First-principles data

When RhAlZn3O6 (R3m, rhombohedral) is calculated with DFT (r2SCAN), the largest principal value of the r2SCAN BTE lattice thermal conductivity tensor at 300 K is 46.24 W/mK. We ran DFT (r2SCAN) on β-Sr2SiO4 and found that its largest principal value of the r2SCAN BTE lattice thermal conductivity tensor at 300 K is 2.36 W/mK. When zinc-blende BeSe (F-43m, cubic) is calculated with DFT (r2SCAN), the largest principal value of the r2SCAN BTE lattice thermal conductivity tensor at 300 K is 100.19 W/mK. We ran DFT (r2SCAN) on NbBa3As3O (Pnma, orthorhombic) and found that its largest principal value of the r2SCAN BTE lattice thermal conductivity tensor at 300 K is 2.49 W/mK. We ran r2SCAN+rVV10 on La2N2S (C2/c, monoclinic) and found that its largest principal value of the r2SCAN BTE lattice thermal conductivity tensor at 300 K is 4.71 W/mK. We ran r2SCAN+rVV10 on AlZnAsSe (R3m, rhombohedral) and found that its largest principal value of the r2SCAN BTE lattice thermal conductivity tensor at 300 K is 20.52 W/mK. When gamma-Sn3N4 is calculated with DFT (r2SCAN), the largest principal value of the r2SCAN BTE lattice thermal conductivity tensor at 300 K is 43.28 W/mK. We ran DFT (r2SCAN) on TbSbO4 (P-1, triclinic) and found that its largest principal value of the r2SCAN BTE lattice thermal conductivity tensor at 300 K is 6.13 W/mK. When spinel Al2CdO4 (Fd-3m, cubic) is calculated with DFT (r2SCAN), the largest principal value of the r2SCAN BTE lattice thermal conductivity tensor at 300 K is 11.28 W/mK. We ran r2SCAN+rVV10 on Ba4Sb2O (I4mm) and found that its largest principal value of the r2SCAN BTE lattice thermal conductivity tensor at 300 K is 1.43 W/mK. We ran r2SCAN+rVV10 on Ca2TeSe (R3m, rhombohedral) and found that its largest principal value of the r2SCAN BTE lattice thermal conductivity tensor at 300 K is 2.77 W/mK. We ran DFT (r2SCAN) on CdAg2SiSeS3 (Cm, monoclinic) and found that its largest principal value of the r2SCAN BTE lattice thermal conductivity tensor at 300 K is 0.58 W/mK. When HfLaSbO6 (P312, trigonal) is calculated with DFT (r2SCAN), the largest principal value of the r2SCAN BTE lattice thermal conductivity tensor at 300 K is 6.74 W/mK. We ran r2SCAN+rVV10 on CuCeCsS3 (Cmcm, orthorhombic) and found that its largest principal value of the r2SCAN BTE lattice thermal conductivity tensor at 300 K is 3.26 W/mK. We ran DFT (r2SCAN) on BaDyCuTe3 (Cmcm) and found that its largest principal value of the r2SCAN BTE lattice thermal conductivity tensor at 300 K is 2.02 W/mK. We ran r2SCAN+rVV10 on Sn4TeSe3 (Pm, monoclinic) and found that its largest principal value of the r2SCAN BTE lattice thermal conductivity tensor at 300 K is 2.23 W/mK. We ran DFT (r2SCAN) on Ca2Hf7O16 (R-3) and found that its largest principal value of the r2SCAN BTE lattice thermal conductivity tensor at 300 K is 4.77 W/mK. When MoGa6O12 (R-3, rhombohedral) is calculated with DFT (r2SCAN), the largest principal value of the r2SCAN BTE lattice thermal conductivity tensor at 300 K is 2.98 W/mK. When K2Ni3Se4 (Fddd) is calculated with r2SCAN+rVV10, the largest principal value of the r2SCAN BTE lattice thermal conductivity tensor at 300 K is 2.19 W/mK. We ran r2SCAN+rVV10 on Ga4HgSb4Te (Cm, monoclinic) (temperature: 300) and found that its largest principal value of the r2SCAN BTE lattice thermal conductivity tensor at 300 K is 4.39 W/mK, its κ_L (avg., isotopically pure, 300 K, r2SCAN-BTE) is 3.19 W/mK, its 4-phonon to total scattering rate ratio for heat-carrying modes (phonon BTE, r2SCAN, 300 K) is 22.0 %, its mean free path above which phonons carry half of the heat at 300 K (Boltzmann transport, r²SCAN) is 39.3 nm, its BTE-calculated LTC along the a axis at 300 K using r2SCAN is 2.74 W/mK and its κ_lat,b (300 K, BTE, r2SCAN) is 4.39 W/mK. We ran DFT (r2SCAN) on MgS (F-43m, cubic) and found that its largest principal value of the r2SCAN BTE lattice thermal conductivity tensor at 300 K is 43.27 W/mK. When Li2SiS3 (Cmc21) is calculated with DFT (r2SCAN), the largest principal value of the r2SCAN BTE lattice thermal conductivity tensor at 300 K is 7.41 W/mK. We ran DFT (r2SCAN) on GdCa3Te4 (R-3m, rhombohedral) (temperature: 300) (remark: without scattering by electrons or spins; metallic, and in good metals electrons carry most of the heat; the lattice part leaves out scattering by electrons, so may be too high) and found that its largest principal value of the r2SCAN BTE lattice thermal conductivity tensor at 300 K is 4.66 W/mK, its κ_L (avg., isotopically pure, 300 K, r2SCAN-BTE) is 4.50 W/mK, its BTE-calculated LTC along the a axis at 300 K using r2SCAN is 4.66 W/mK, its κ_lat,b (300 K, BTE, r2SCAN) is 4.66 W/mK and its lattice thermal conductivity along [001] at 300 K obtained by solving the BTE with r2SCAN force constants is 3.88 W/mK. When orthorhombic TaNaO3 (Pnma, orthorhombic) is calculated with DFT (r2SCAN), the largest principal value of the r2SCAN BTE lattice thermal conductivity tensor at 300 K is 4.66 W/mK.